Calculated properties

At the ωB97M-V//ωB97X-D3(BJ) level, the gas-phase dissociative ionization e⁻ + AsH2(NHtBu) → AsH2⁺ + NHtBu + 2 e⁻ (remark: not checked against measurements) shows a thermochemical threshold energy at 0 K of 11.81 eV.
At the ωB97M-V/SMD//B3LYP-D4 level, the third transition state in the aqueous cleavage of the Si-O bond of Si(OH)3-OSi(OH)3 (a cluster model of SiO2) by water (helped by H2SO4) (3 further explicit waters, etchant at 1 mol/L, its parts already together, associative path; at this point: Si-O breaks and H transfer) shows a Si-O Wiberg bond order (bond to the leaving group) of 0.21, an intrinsic atomic orbital charge on the central Si of 1.91 e and an intrinsic atomic orbital charge on the leaving O of -0.87 e.
According to HSE06 on r2SCAN geometries, an O atom (bonded to 3 In and 1 Ga; 3.00 Å from the defect) at an O vacancy (charge +2; the missing O was bonded to 2 In and 1 Ga; nearest metals In at 2.3 Å, In at 2.3 Å, Ga at 2.4 Å, Zn at 2.6 Å and Zn at 3.4 Å) in amorphous In-Ga-Zn oxide (In:Ga:Zn = 4:2:3) (remark: such values missed their lab check; a learned potential made the glass) has a quadrupole coupling C_Q of ¹⁷O of 2.49 MHz.
At the r2SCAN on HSE06 geometries level, Al on Ti's site in rutile TiO2 (P42/mnm) (charge +1, spin 1, about Cs symmetry, nucleus: O with 2 Ti at 1.90 to 2.01 Å and 1 Al at 1.91 Å, 2.68 Å from the atom with the most spin) (remark: the sign means little, as η is near 1) shows a quadrupole coupling eQVzz/h of ¹⁷O of -1.64 MHz.
At the r2SCAN-D4/SMD//B3LYP-D4 level, Sn-O bond breaking by HF(aq) in SnO₂ modeled as a Sn(OH)₃-OSn(OH)₃ cluster (4 further explicit waters, etchant at 1 mol/L, a path on which the metal first binds the new group) (remark: this method missed its lab check; the change with temperature is unreliable; the metal has fewer neighbors than in many solids, so may react far more easily than its film; the metal may hold too few waters; ωB97M-V's barriers on metals are below measured ones; forms with a further bridge, which can be much lower, were left out) shows a log10 of the Eyring rate per bond in s⁻¹ (80 °C, 1 mol/L of etchant) of 4.2.
According to PBEsol ΔSCF on r2SCAN geometries, the point defect Sb_{Si} in sinoite (disilicon dinitride oxide) (charge +1, atom: N with 2 Si at 1.73 to 1.74 Å and 1 Sb at 1.92 Å, 1.9 Å from the defect) (remark: such values missed their lab check) has a core-level N 1s binding-energy shift (relative to the perfect crystal) of 1.19 eV.
At the DFT (PBEsol) level, interstitial Cr diffusion in baddeleyite (zirconium(IV) oxide) (path: the lowest for long-range travel along one line, charge +3) (remark: a rival form or path lies close; not checked against measurements) shows a migration volume (positive if pressure raises the barrier) of 3.6 Å³.
According to PBE0-D3(BJ)//ωB97X-D3(BJ), the gas-phase dissociative electron attachment e⁻ + MoO2Cl(NEt2) → MoO2(NEt2) + Cl⁻ (remark: not checked against measurements) has a thermochemical threshold energy at 0 K of 0.83 eV.